Relaxed structures from a DFT study of these cases:
- an O vacancy with added Cl near the interface of amorphous HfO2 on amorphous InGaZnO4
- an O vacancy near the interface of amorphous HfO2 on amorphous InGaZnO4

They can include metastable forms and reference structures, such as a clean host or a free molecule. Learned potentials proposed many of the starting structures, and made any amorphous part.

A periodic cell (ClGa20Hf40In20O159Zn20, charge +1), relaxed in r2SCAN:
260
Lattice="11 0 0 0 11 0 0 0 26.3517" pbc="T T T"
O 7.859 1.043 0.059
O 6.043 8.405 0.117
In 1.718 9.328 0.233
O 4.366 5.712 0.445
O 5.175 0.094 0.469
Ga 0.878 4.354 0.727
O 3.428 8.276 0.68
In 9.508 2.186 0.882
O 10.386 5.617 0.894
Zn 5.24 2.032 0.997
O 0.208 7.982 1.132
O 7.625 9.788 1.547
Zn 6.978 7.517 1.604
O 7.179 5.446 1.694
In 4.841 9.581 1.829
In 1.893 1.063 1.912
In 9.7 9.585 1.865
O 0.755 10.311 1.859
O 0.781 2.869 1.999
O 1.839 5.384 2.01
Zn 7.268 0.609 2.077
O 3.672 2.177 2.206
Ga 8.996 5.534 2.232
In 3.634 6.613 2.204
O 6.635 2.444 2.345
O 8.786 7.476 2.315
Ga 0.653 6.797 2.489
O 9.26 0.884 2.643
O 9.236 3.689 2.627
O 5.349 7.762 2.792
O 3.216 10.472 2.844
Zn 2.956 3.792 2.916
Zn 6.179 4.222 2.887
O 1.994 7.841 3.161
O 5.854 10.88 3.411
O 4.513 4.91 3.49
Ga 1.635 9.638 3.579
Zn 4.248 0.971 3.719
O 10.457 5.957 3.654
Zn 8.172 2.473 3.833
In 0.113 3.88 3.782
O 10.335 9.32 3.937
O 1.242 0.65 4.09
O 7.643 6.013 4.526
In 9.12 7.63 4.522
In 10.212 0.409 4.588
O 1.999 4.004 4.613
In 5.782 7.179 4.747
Ga 6.85 10.393 4.85
O 6.797 3.269 5.024
O 3.682 6.824 5.017
O 7.28 8.659 5.006
O 8.195 0.68 5.23
O 10.176 2.673 5.168
O 3.766 1.789 5.404
O 2.105 9.48 5.448
In 3.645 4.801 5.585
Ga 7.268 4.818 5.869
In 2.05 0.656 6.074
Zn 5.485 2.16 6.055
Ga 3.031 8.059 6.156
O 6.004 0.124 6.336
O 5.633 5.568 6.364
O 9.937 7.567 6.47
O 0.003 10.804 6.498
O 4.783 8.517 6.741
Zn 0.395 8.861 6.749
Ga 10.626 3.117 6.901
Ga 7.801 0.995 7.084
O 8.379 4.913 7.334
O 0.117 4.826 7.356
O 1.844 7.523 7.436
Ga 4.918 10.186 7.499
O 1.023 1.998 7.562
Ga 9.781 6.136 7.57
O 6.517 2.264 7.715
O 3.216 4.452 7.652
Zn 5.685 7.029 7.689
O 3.201 10.845 7.743
O 9.238 2.191 7.759
Zn 1.725 5.725 8.104
O 8.55 10.638 8.079
In 10.472 0.475 8.458
Zn 2.29 2.785 8.705
O 7.323 7.281 8.658
O 0.639 9.612 8.825
In 7.812 3.535 8.896
O 5.853 10.444 9.036
O 4.632 6.519 9.225
In 7.662 9.213 9.241
Ga 4.327 4.632 9.281
O 10.402 6.691 9.289
Ga 2.411 10.094 9.253
Zn 5.602 1.44 9.417
O 4.043 2.75 9.515
O 3.703 8.985 9.949
O 6.167 4.523 10.031
O 2.515 5.546 10.045
Ga 10.994 8.339 10.012
O 9.366 4.03 10.178
O 7.275 2.062 10.33
O 2.035 0.411 10.424
O 10.079 0.967 10.487
In 6.419 6.643 10.546
Ga 3.266 7.247 10.515
O 1.476 2.987 10.608
O 9.366 9.006 10.551
Ga 9.75 5.718 10.757
O 1.473 7.967 11.091
O 6.548 8.805 11.053
Ga 4.996 9.893 11.052
O 5.014 0.728 11.193
In 3.284 1.827 11.443
In 10.553 2.868 11.444
In 8.209 0.677 11.505
Ga 1.899 4.562 11.535
Zn 0.616 0.154 11.649
O 8.271 6.409 11.574
Zn 6.56 3.229 11.802
O 0.162 5.173 11.809
O 4.601 6.783 11.871
O 3.59 3.944 12.043
In 8.779 8.391 12.528
O 0.035 9.691 12.679
O 4.338 9.492 12.76
Ga 4.428 5.287 12.918
O 10.769 1.472 13.025
O 7.285 1.856 13.013
Ga 1.063 8.175 12.981
O 8.217 10.388 13.054
O 2.595 0.982 13.247
O 6.129 4.545 13.167
O 10.456 7.225 13.332
O 2.111 6.535 13.407
O 1.284 3.768 13.495
Cl 9.199 4.08 13.539
Zn 5.605 8.341 13.485
Zn 7.588 5.84 13.694
O 7.3 7.682 13.795
Zn 10.083 10.714 13.985
Hf 0.374 5.524 14.064
Zn 3.283 10.307 14.102
Hf 1.339 1.999 14.429
O 1.873 8.751 14.658
Hf 7.236 0.922 14.765
O 4.244 5.461 14.763
O 5.499 2.219 15.217
Hf 3.01 7.104 15.297
O 4.738 8.15 15.304
Hf 5.657 4.19 15.438
O 0.529 0.216 15.451
O 8.812 10.82 15.49
O 7.381 5.117 15.601
O 10.182 5.777 15.746
O 8.284 2.303 15.815
O 1.652 5.59 15.807
O 5.887 10.75 15.759
O 2.744 2.484 15.866
O 10.973 2.722 15.888
O 3.175 10.667 16.007
Hf 9.118 4.147 16.299
Hf 9.908 1.08 16.592
Hf 4.383 1.172 16.593
Hf 1.277 9.696 16.697
Hf 5.815 8.966 16.815
O 7.48 7.957 16.955
O 2.349 7.826 17.12
O 10.729 8.164 17.065
O 5.416 4.335 17.376
Hf 0.519 6.323 17.381
Hf 1.705 3.293 17.479
O 10.829 4.278 17.662
O 10.464 10.544 17.823
O 5.031 7.38 17.934
O 5.794 1.454 18.044
O 8.265 4.602 18.01
Hf 9.015 8.716 18.145
Hf 6.703 6.095 18.214
O 9.3 1.949 18.321
O 3.423 2.279 18.279
O 2.209 10.257 18.335
O 2.052 5.125 18.517
O 5.037 9.919 18.506
O 7.911 10.359 18.536
O 0.978 1.938 18.667
Hf 3.495 8.49 19.034
Hf 5.185 3.198 19.163
O 8.094 7.171 19.239
O 10.559 6.115 19.3
Hf 9.814 3.736 19.362
Hf 6.279 0.239 19.743
Hf 9.659 0.374 19.661
Hf 2.516 0.814 19.712
O 1.638 7.772 19.704
O 5.813 5.293 19.761
O 9.957 8.957 19.968
O 6.809 2.491 20.166
Hf 1.359 5.765 20.349
O 4.524 1.255 20.375
O 0.504 0.151 20.627
O 8.622 4.751 20.574
O 2.965 9.916 20.618
O 0.406 4.021 20.725
O 4.235 7.592 20.669
O 9.683 2.162 20.783
O 4.138 3.814 20.798
O 8.08 0.149 20.907
Hf 9.238 6.67 20.939
Hf 0.764 9.108 21.065
O 2.243 1.99 21.39
O 5.958 9.913 21.442
Hf 4.646 5.713 21.615
O 0.14 7.015 21.745
Hf 7.478 3.533 21.754
Hf 0.362 2.224 21.9
O 7.89 7.823 21.869
O 2.518 5.912 21.974
Hf 4.096 2.322 22.328
O 6.493 5.199 22.314
Hf 4.161 9.213 22.267
Hf 7.873 9.773 22.4
O 2.065 8.668 22.612
O 10.056 9.549 22.569
O 4.001 0.213 22.843
O 6.126 2.4 22.881
O 8.949 5.66 22.883
O 5.07 7.383 23.101
O 4.131 4.284 23.218
O 8.67 2.914 23.269
O 0.6 0.808 23.464
O 0.38 3.395 23.531
Hf 1.518 6.939 23.453
Hf 7.238 6.724 23.578
O 8.498 0.118 24.007
O 7.24 8.76 24.125
O 3.243 2.115 24.299
Hf 9.676 4.42 24.361
Hf 10.377 10.416 24.381
O 3.941 9.262 24.52
O 6.104 0.295 24.564
Hf 7.283 1.989 24.591
O 0.081 6.019 24.61
O 2.943 6.332 24.703
Hf 4.107 0.238 24.873
O 5.879 5.836 24.898
O 0.594 8.629 24.89
Hf 1.188 2.062 25.019
Hf 3.997 4.346 25.186
O 8.474 6.341 25.286
Hf 4.565 7.417 25.329
O 8.241 3.587 25.645
O 5.566 3.057 25.719
Hf 7.254 10.022 25.799
O 10.769 0.812 25.924
O 10.744 3.355 25.938
Hf 10.147 7.278 25.88
O 9.285 9.254 25.913
O 2.257 3.69 26.018
O 2.366 0.396 26.12
Zn 6.867 4.844 26.245

A periodic cell (ClGa20Hf40In20O159Zn20, net moment 1 μB), relaxed in r2SCAN:
260
Lattice="11 0 0 0 11 0 0 0 26.3517" pbc="T T T"
O 7.861 1.038 0.049
O 6.045 8.392 0.107
In 1.72 9.313 0.233
O 4.361 5.703 0.433
O 5.17 0.083 0.457
Ga 0.866 4.345 0.723
O 3.432 8.264 0.672
In 9.508 2.178 0.89
O 10.366 5.596 0.874
Zn 5.239 2.023 1
O 0.217 7.96 1.123
O 7.615 9.785 1.537
Zn 6.974 7.51 1.607
O 7.173 5.438 1.698
In 4.84 9.574 1.827
O 0.75 10.297 1.843
In 1.882 1.053 1.913
In 9.694 9.581 1.861
O 0.759 2.854 1.984
O 1.833 5.375 1.997
Zn 7.272 0.605 2.083
O 3.662 2.167 2.193
Ga 8.992 5.527 2.229
In 3.639 6.596 2.21
O 6.643 2.437 2.329
O 8.79 7.475 2.292
Ga 0.66 6.791 2.493
O 9.268 0.855 2.626
O 9.229 3.677 2.626
O 5.349 7.758 2.789
O 3.207 10.461 2.831
Zn 2.958 3.78 2.92
Zn 6.192 4.209 2.921
O 2 7.836 3.153
O 5.845 10.876 3.399
O 4.507 4.905 3.47
O 10.451 5.95 3.639
Ga 1.626 9.63 3.58
Zn 4.235 0.958 3.717
In 0.108 3.87 3.781
Zn 8.176 2.468 3.851
O 10.347 9.307 3.926
O 1.234 0.64 4.078
O 7.643 6.019 4.512
In 9.121 7.627 4.519
In 10.205 0.396 4.588
O 1.993 4.005 4.603
In 5.779 7.194 4.757
Ga 6.841 10.4 4.845
O 6.775 3.293 4.993
O 3.675 6.813 5.01
O 7.288 8.67 4.988
O 8.182 0.698 5.21
O 10.164 2.663 5.164
O 3.751 1.784 5.39
O 2.104 9.473 5.442
In 3.651 4.788 5.586
Ga 7.266 4.828 5.863
In 2.041 0.652 6.073
Zn 5.462 2.179 6.052
Ga 3.028 8.051 6.152
O 5.992 0.132 6.326
O 5.637 5.585 6.363
O 9.939 7.565 6.465
O 10.999 10.795 6.492
O 4.785 8.517 6.727
Zn 0.395 8.856 6.757
Ga 10.617 3.114 6.901
Ga 7.787 1.002 7.077
O 0.116 4.825 7.347
O 8.378 4.916 7.326
O 1.845 7.523 7.44
Ga 4.912 10.187 7.492
O 1.012 1.993 7.562
Ga 9.782 6.135 7.57
O 6.506 2.276 7.699
O 3.212 4.447 7.66
Zn 5.685 7.036 7.698
O 3.193 10.843 7.744
O 9.226 2.193 7.759
O 8.541 10.626 8.044
Zn 1.723 5.722 8.103
In 10.456 0.47 8.452
Zn 2.283 2.788 8.701
O 7.325 7.289 8.669
O 0.631 9.607 8.832
In 7.797 3.549 8.889
O 5.844 10.445 9.032
O 4.627 6.523 9.231
Ga 4.321 4.631 9.288
O 10.407 6.681 9.293
In 7.664 9.224 9.253
Ga 2.406 10.09 9.253
Zn 5.589 1.441 9.406
O 4.033 2.741 9.522
O 6.156 4.531 10.045
Ga 10.995 8.328 10.019
O 3.699 8.98 9.95
O 2.512 5.539 10.055
O 9.357 4.032 10.18
O 7.255 2.079 10.319
O 2.042 0.384 10.456
O 10.042 0.94 10.492
In 6.421 6.646 10.549
Ga 3.264 7.243 10.522
O 1.46 2.968 10.614
O 9.367 8.986 10.57
Ga 9.751 5.715 10.766
O 1.474 7.964 11.107
O 6.542 8.807 11.068
Ga 4.985 9.89 11.05
O 5.032 0.723 11.204
In 3.289 1.813 11.446
In 10.523 2.835 11.425
In 8.118 0.624 11.471
Ga 1.888 4.542 11.533
Zn 0.574 0.131 11.618
O 8.271 6.401 11.596
Zn 6.557 3.229 11.799
O 0.163 5.176 11.823
O 4.601 6.782 11.886
O 3.587 3.937 12.042
In 8.786 8.394 12.552
O 0.032 9.689 12.697
O 4.324 9.48 12.76
Ga 4.424 5.277 12.918
O 10.807 1.47 13.028
O 7.291 1.854 13.009
Ga 1.065 8.178 12.994
O 8.213 10.396 13.087
O 6.127 4.537 13.18
O 2.651 1.001 13.284
O 2.112 6.547 13.43
O 10.461 7.227 13.357
O 1.306 3.779 13.508
Zn 5.601 8.322 13.461
Cl 9.209 4.073 13.552
Zn 7.593 5.837 13.675
O 7.297 7.679 13.809
Zn 10.085 10.742 13.978
Hf 0.381 5.524 14.068
Zn 3.296 10.306 14.11
Hf 1.357 2.005 14.421
O 1.873 8.755 14.679
Hf 7.256 0.912 14.756
O 4.243 5.455 14.768
O 5.517 2.216 15.217
Hf 3.014 7.098 15.304
O 4.739 8.147 15.299
Hf 5.665 4.187 15.43
O 0.548 0.223 15.464
O 8.832 10.82 15.505
O 7.385 5.12 15.604
O 8.306 2.3 15.811
O 1.659 5.581 15.822
O 10.189 5.779 15.756
O 5.902 10.751 15.759
O 2.761 2.487 15.874
O 10.994 2.728 15.895
O 3.196 10.658 16.021
Hf 9.122 4.148 16.296
Hf 9.928 1.084 16.596
Hf 4.392 1.176 16.588
Hf 1.282 9.693 16.692
Hf 5.812 8.966 16.805
O 7.48 7.962 16.952
O 2.353 7.82 17.131
O 10.732 8.164 17.067
O 5.421 4.329 17.374
Hf 0.522 6.322 17.384
Hf 1.708 3.292 17.474
O 10.83 4.276 17.669
O 10.464 10.541 17.831
O 5.031 7.375 17.928
O 5.796 1.45 18.046
O 8.266 4.596 18.009
Hf 9.015 8.716 18.141
Hf 6.701 6.09 18.205
O 9.301 1.945 18.325
O 3.426 2.277 18.284
O 2.211 10.251 18.337
O 2.054 5.122 18.523
O 5.043 9.911 18.509
O 7.913 10.357 18.544
O 0.981 1.929 18.657
Hf 3.494 8.487 19.03
Hf 5.188 3.197 19.161
O 8.095 7.166 19.232
O 10.559 6.114 19.302
Hf 9.81 3.733 19.36
Hf 6.277 0.233 19.743
Hf 9.655 0.371 19.661
Hf 2.516 0.811 19.707
O 1.637 7.769 19.706
O 5.811 5.293 19.755
O 9.954 8.947 19.968
O 6.811 2.491 20.166
Hf 1.357 5.761 20.35
O 4.525 1.25 20.376
O 0.502 0.147 20.624
O 8.617 4.749 20.568
O 2.965 9.912 20.617
O 0.404 4.016 20.723
O 4.233 7.586 20.666
O 9.679 2.16 20.786
O 4.139 3.81 20.795
O 8.077 0.148 20.91
Hf 9.236 6.665 20.934
Hf 0.761 9.105 21.064
O 2.242 1.986 21.386
O 5.957 9.905 21.441
Hf 4.644 5.709 21.612
O 0.136 7.01 21.746
Hf 7.483 3.528 21.756
Hf 0.361 2.22 21.899
O 7.888 7.816 21.866
O 2.516 5.909 21.974
Hf 4.097 2.316 22.326
O 6.49 5.192 22.308
Hf 4.16 9.207 22.266
Hf 7.873 9.767 22.399
O 2.062 8.665 22.609
O 10.057 9.542 22.564
O 4 0.207 22.839
O 6.125 2.397 22.877
O 8.944 5.646 22.875
O 5.069 7.374 23.095
O 4.128 4.278 23.214
O 8.67 2.904 23.272
O 0.597 0.801 23.457
O 0.378 3.39 23.526
Hf 1.512 6.936 23.455
Hf 7.236 6.716 23.575
O 8.498 0.106 24.002
O 7.238 8.752 24.119
O 3.241 2.108 24.293
Hf 9.668 4.417 24.367
Hf 10.376 10.408 24.381
O 3.942 9.254 24.513
O 6.102 0.29 24.556
Hf 7.278 1.986 24.594
O 0.075 6.013 24.605
O 2.939 6.325 24.696
Hf 4.104 0.231 24.871
O 5.878 5.826 24.893
O 0.592 8.619 24.886
Hf 1.183 2.052 25.016
Hf 3.99 4.337 25.183
O 8.471 6.335 25.273
Hf 4.565 7.407 25.329
O 8.227 3.59 25.641
O 5.558 3.046 25.714
Hf 7.249 10.017 25.796
O 10.766 0.8 25.915
O 10.735 3.339 25.927
Hf 10.141 7.269 25.881
O 9.283 9.246 25.909
O 2.246 3.684 26.007
O 2.361 0.387 26.108
Zn 6.848 4.833 26.257

A periodic cell (ClGa20Hf40In20O159Zn20, charge +1), relaxed in r2SCAN:
260
Lattice="11 0 0 0 11 0 0 0 26.3517" pbc="T T T"
O 7.858 1.032 0.049
O 6.086 8.384 0.093
In 1.758 9.291 0.248
O 5.2 0.061 0.451
O 4.42 5.688 0.476
Ga 0.89 4.347 0.718
O 3.482 8.265 0.697
In 9.506 2.183 0.888
O 10.387 5.586 0.913
Zn 5.299 1.991 0.999
O 0.264 7.957 1.117
O 7.634 9.779 1.538
Zn 7.046 7.544 1.593
O 7.23 5.455 1.693
In 4.879 9.586 1.85
In 9.736 9.616 1.848
O 0.799 10.301 1.842
In 1.924 1.061 1.915
O 0.821 2.878 1.998
O 1.885 5.401 1.952
Zn 7.324 0.599 2.106
O 3.716 2.168 2.172
In 3.676 6.628 2.239
Ga 9.025 5.523 2.295
O 8.861 7.49 2.272
O 6.678 2.43 2.371
Ga 0.699 6.783 2.482
O 9.325 0.813 2.58
O 9.251 3.658 2.662
Zn 2.974 3.789 2.843
Zn 6.208 4.224 2.826
O 5.425 7.767 2.759
O 3.248 10.479 2.838
O 2.019 7.845 3.156
O 4.55 4.9 3.429
O 5.883 10.884 3.413
O 10.504 5.947 3.645
Ga 1.65 9.645 3.564
Zn 4.287 0.989 3.717
In 0.157 3.867 3.799
Zn 8.168 2.515 3.915
O 10.415 9.337 3.91
O 1.272 0.697 4.058
O 2.06 4.051 4.543
O 7.751 6.015 4.458
In 9.198 7.659 4.49
In 10.245 0.431 4.563
In 5.892 7.236 4.712
O 3.781 6.904 4.914
Ga 6.89 10.431 4.856
O 7.37 8.707 4.964
O 6.797 3.297 5.111
O 8.221 0.743 5.184
O 10.202 2.662 5.165
O 3.816 1.81 5.386
O 2.165 9.534 5.408
In 3.737 4.866 5.467
Ga 7.339 4.877 5.858
In 2.09 0.702 6.041
Ga 3.118 8.115 6.085
Zn 5.473 2.214 6.162
O 5.734 5.708 6.288
O 6.073 0.175 6.351
O 10.003 7.598 6.416
O 0.044 10.806 6.447
O 4.841 8.616 6.698
Zn 0.479 8.874 6.678
Ga 10.637 3.126 6.908
Ga 7.811 1.029 7.074
O 0.19 4.846 7.168
O 8.443 4.933 7.312
O 1.908 7.536 7.32
O 1.034 2 7.545
O 3.37 4.53 7.469
Ga 9.861 6.132 7.47
Ga 4.993 10.251 7.536
Zn 5.74 7.13 7.641
O 9.233 2.201 7.734
O 3.278 10.923 7.696
O 6.528 2.246 7.835
Zn 1.806 5.695 7.902
O 8.575 10.62 7.977
In 10.473 0.461 8.39
O 7.326 7.401 8.641
O 0.754 9.678 8.787
Zn 2.23 2.431 8.932
In 7.834 3.549 8.953
Ga 4.356 4.68 9.078
O 10.514 6.71 9.149
O 5.897 10.521 9.099
O 4.641 6.626 9.153
Ga 2.5 10.206 9.22
In 7.728 9.292 9.274
Zn 5.679 1.555 9.571
O 4.002 2.868 9.561
O 6.163 4.603 9.74
O 2.533 5.598 9.83
O 9.588 4.098 9.883
Ga 0.083 8.336 9.873
O 3.737 9.082 9.962
O 2.138 0.685 10.213
O 10.117 0.983 10.405
Ga 3.325 7.285 10.403
In 6.402 6.624 10.47
O 9.51 9.04 10.485
O 7.418 2.127 10.609
O 1.352 3.082 10.649
Ga 9.797 5.758 10.591
O 1.525 7.878 10.962
O 6.629 8.902 11.111
Ga 5.047 9.99 11.058
O 4.917 0.83 11.215
Ga 1.794 4.766 11.28
O 8.295 6.436 11.288
Zn 0.69 0.347 11.448
In 10.429 2.956 11.414
In 3.309 2.085 11.541
In 8.453 0.684 11.814
O 0.136 5.342 11.821
O 4.624 6.746 11.837
Zn 6.656 2.995 12.192
O 3.258 4.132 12.164
In 8.607 8.228 12.328
O 4.284 9.543 12.724
O 1.129 10.011 12.727
Ga 1.219 8.191 12.835
O 10.597 1.411 12.907
Cl 8.772 3.937 13.031
Ga 4.365 5.293 12.988
O 8.829 10.131 13.044
O 6.948 1.276 13.172
O 10.491 7.544 13.21
O 2.419 1.388 13.266
O 5.802 4.188 13.352
O 2.138 6.62 13.409
Zn 5.475 8.322 13.485
O 7.175 7.62 13.688
Zn 2.977 10.526 13.693
O 0.824 3.89 13.809
Zn 10.504 10.403 13.777
Hf 0.265 5.763 14.054
Hf 0.943 2.078 14.454
O 4.146 5.488 14.848
O 1.599 8.585 14.877
Hf 6.639 1.139 15.078
Zn 8.029 6.967 15.201
O 9.643 5.792 15.294
Hf 2.959 7.138 15.332
O 0.2 0.106 15.425
O 4.855 2.245 15.44
O 4.717 8.157 15.354
Hf 5.62 4.163 15.504
O 10.173 2.55 15.649
O 7.379 2.94 15.643
O 2.84 10.7 15.608
O 8.177 0.097 15.716
O 1.38 5.874 15.876
O 5.436 10.74 15.95
O 2.137 2.328 16.113
O 7.074 5.495 16.096
Hf 8.946 4.148 16.223
Hf 9.654 0.869 16.614
Hf 1.312 9.747 16.599
O 7.666 8.256 16.678
Hf 3.893 1.011 16.752
Hf 5.817 8.955 16.828
O 10.704 8.098 17.128
O 2.467 7.92 17.255
O 5.251 4.244 17.496
O 10.852 4.344 17.457
Hf 1.668 3.37 17.744
Hf 0.764 6.524 17.719
O 5.166 7.3 17.943
O 10.472 10.496 17.902
O 2.414 10.732 18.037
O 5.572 1.321 18.086
O 8.306 4.46 18.063
Hf 6.641 5.861 18.228
Hf 9.029 8.687 18.201
O 9.198 1.924 18.274
O 3.28 2.296 18.448
O 5.076 9.754 18.618
O 7.942 10.359 18.62
O 2.146 5.164 18.689
O 0.757 2.171 18.966
O 8.07 7.09 19.091
Hf 3.599 8.357 19.094
Hf 5.107 3.092 19.203
Hf 9.874 3.746 19.287
O 10.579 5.966 19.355
O 1.573 7.674 19.618
Hf 9.594 0.446 19.676
Hf 6.229 0.19 19.778
Hf 2.45 0.787 19.822
O 5.848 5.084 19.854
O 9.94 8.698 20.036
O 6.762 2.339 20.149
O 4.442 1.171 20.456
O 2.889 9.82 20.501
O 0.449 0.069 20.599
O 8.645 4.705 20.569
Hf 1.381 5.707 20.558
O 4.225 7.435 20.691
O 9.596 2.207 20.781
O 4.057 3.748 20.861
O 0.379 4.04 20.865
Hf 9.232 6.641 20.914
O 8.076 0.123 20.965
Hf 0.705 9.039 21.097
O 2.181 1.954 21.501
O 5.931 9.855 21.465
Hf 7.516 3.424 21.679
Hf 4.684 5.577 21.691
O 0.164 6.964 21.791
O 7.846 7.774 21.823
Hf 0.292 2.237 21.939
O 2.554 5.888 22.124
Hf 4.15 9.144 22.311
Hf 4.08 2.26 22.376
O 6.549 5.104 22.351
Hf 7.866 9.716 22.409
O 2.071 8.642 22.589
O 10.074 9.49 22.573
O 3.961 0.127 22.853
O 6.131 2.342 22.852
O 9.002 5.689 22.886
O 5.091 7.348 23.115
O 8.681 2.894 23.257
O 4.168 4.228 23.28
O 0.561 0.793 23.468
O 0.388 3.381 23.565
Hf 7.264 6.678 23.568
Hf 1.529 6.952 23.566
O 8.509 0.071 24.011
O 7.289 8.708 24.128
O 3.245 2.04 24.315
Hf 9.68 4.405 24.364
Hf 10.378 10.388 24.396
O 6.109 0.255 24.54
O 3.939 9.203 24.52
Hf 7.269 1.975 24.583
O 0.092 5.989 24.659
O 2.953 6.32 24.779
Hf 4.112 0.188 24.889
O 5.899 5.802 24.9
O 0.619 8.592 24.896
Hf 1.193 2.024 25.032
Hf 4.036 4.324 25.251
O 8.481 6.284 25.298
Hf 4.609 7.385 25.362
O 8.249 3.559 25.637
O 5.584 2.999 25.706
Hf 7.271 10.011 25.797
O 10.777 0.777 25.93
O 10.751 3.329 25.947
Hf 10.143 7.246 25.924
O 9.307 9.229 25.928
O 2.275 3.656 26.017
O 2.378 0.354 26.118
Zn 6.961 4.89 26.238
